First-principles data

According to DFT-PBEsol, CuHg₂AlS₄ (copper mercury aluminum sulfide) (I4̄) (remark: without LO-TO splitting) has a maximum zone-center phonon frequency (no LO-TO splitting) of 427 cm⁻¹.
At the DFT-PBEsol level, Ca₂ZnCd₃Ga₂Al₂ (C2) (remark: without LO-TO splitting) shows a maximum zone-center phonon frequency (no LO-TO splitting) of 266 cm⁻¹.
According to SevenNet-l3i5 (machine-learned potential), AgTl₂TaO₄ (silver thallium tantalum oxide) (Cm) (using the KTl₂TaO₄ cell parameters) (remark: without LO-TO splitting) has a maximum zone-center phonon frequency (no LO-TO splitting) of 764 cm⁻¹.
According to PET-OMat-S+D3(BJ) (machine-learned potential), Ba₂MgS₂Br₂ (I4/mmm) (remark: without LO-TO splitting) has a maximum zone-center phonon frequency (no LO-TO splitting) of 378 cm⁻¹.
At the optB88-vdW level, Cr₃Ir intermetallic (Pm3̄n) (remark: without LO-TO splitting) shows a maximum zone-center phonon frequency (no LO-TO splitting) of 245 cm⁻¹.
According to DFT-r2SCAN, Ag2CdGeSe2Te2 (C2) (-0.5% uniaxial strain along [010]) (remark: without LO-TO splitting) has a maximum zone-center phonon frequency (no LO-TO splitting) of 254 cm⁻¹.
According to DFT-PBEsol, V₇Ge (vanadium germanide) (Pm3̄) (remark: without LO-TO splitting) has a maximum zone-center phonon frequency (no LO-TO splitting) of 318 cm⁻¹.
At the rVV10 level, Sn₂SSeTe₂ (P3m1) (remark: without LO-TO splitting) shows a maximum zone-center phonon frequency (no LO-TO splitting) of 244 cm⁻¹.